ordered SnSe0.75Te0.25 (space group Cmmm, No. 65), +2.4% biaxial strain in the (010) plane, other dimensions held; vdW-DF-cx; calculated energy gap: 0.00 eV
intermetallic MnFeCo3Ni3 (space group Cccm, No. 66), -1% biaxial strain in the (001) plane; MACE-MPA-0 (machine-learned potential); mean atomic volume: 11.2 Å3/atom